{"compound": "wurtzite GaN", "system": "In_Ga-Li_Ga complex, charge 0, spin 1, about C1 symmetry, nucleus: Ga with 4 N at 1.93 to 1.95 Å, 3.32 Å from the atom with the most spin", "method": "HSE06", "remark": "the isotropic part lacks core polarization", "A_iso(⁶⁹Ga) [MHz]": -49.6, "⁶⁹Ga anisotropic hyperfine parameter b (A∥ = a + 2b) [MHz]": -0.69}
{"compound": "β-Ga2O3", "space_group": "C2/m", "system": "Cl_O-Li_Ga complex, charge +1, spin 1, on the Ga site with 4 O at a mean 1.84 Å and the O site with 3 Ga at a mean 1.91 Å, about Cs symmetry, nucleus: Ga with 4 O at 1.82 to 1.89 Å, 1.89 Å from the atom with the most spin, mean of 2 alike", "method": "PBEsol on HSE06 geometries", "remark": "the isotropic part lacks core polarization", "A_iso(⁶⁹Ga) [MHz]": -32.4, "⁶⁹Ga anisotropic hyperfine parameter b (A∥ = a + 2b) [MHz]": 0.75}